r2SCAN, for the best-conducting or the mean polarisation run on CuLi (Pm-3m) finished: energy of the lowest-lying plasmon mode for the most conducting or the mean polarization = 7.57 eV
r2SCAN+rVV10, for the best-conducting or the mean polarisation run on Sn3Ca4S5 (I4/mmm) (remark: above a zero of ε1 at 0.96 eV that is too damped to count) finished: energy of the lowest-lying plasmon mode for the most conducting or the mean polarization = 15.44 eV
r2SCAN, for the best-conducting or the mean polarisation run on HgSbP (P3m1) (remark: above a zero of ε1 at 1.60 eV that is too damped to count) finished: energy of the lowest-lying plasmon mode for the most conducting or the mean polarization = 15.98 eV
r2SCAN, for the best-conducting or the mean polarisation run on In3Se4 (R-3m), wavelength: 633, thickness: 10 (remark: above a zero of ε1 at 1.21 eV that is too damped to count) finished: energy of the lowest-lying plasmon mode for the most conducting or the mean polarization = 15.42 eV
r2SCAN+D4, for the best-conducting or the mean polarisation run on ZrY5N4F4 (R-3m) finished: energy of the lowest-lying plasmon mode for the most conducting or the mean polarization = 2.74 eV
r2SCAN, for the best-conducting or the mean polarisation run on GaGe2 (I41/amd), wavelength: 830, thickness: 10 (remark: above a zero of ε1 at 2.15 eV that is too damped to count) finished: energy of the lowest-lying plasmon mode for the most conducting or the mean polarization = 15.33 eV
r2SCAN, for the best-conducting or the mean polarisation run on SnAuLi (P63/mmc) (remark: above a zero of ε1 at 5.34 eV that is too damped to count) finished: energy of the lowest-lying plasmon mode for the most conducting or the mean polarization = 10.29 eV
r2SCAN, for the best-conducting or the mean polarisation run on LaB6 (Pm-3m) finished: energy of the lowest-lying plasmon mode for the most conducting or the mean polarization = 1.76 eV